Calculated properties

Q: What does r²SCAN+rVV10 give for a full inhibitor layer of (dimethylamino)dimethyl(octyl)silane (bound by SiMe2(nOct)(NMe2) → SiC12H28N* + ½ H2) on bare TiN(100) slab (1.78 nm² supercell, coverage of 1.1 molecules/nm²) (remark: this layer may not form)?
A: The average carbon–titanium distance for the bonds that attach the adsorbate to the surface is 2.25 Å, the average nitrogen–titanium distance for the bonds that attach the adsorbate to the surface is 2.41 Å, the mean q<sub>B</sub> of the largest adsorbed fragment of each molecule is -0.64 e and the change in the surface-normal dipole moment per cell compared with the uninhibited surface, positive if its positive end is on the vacuum side is 0.29 e Å.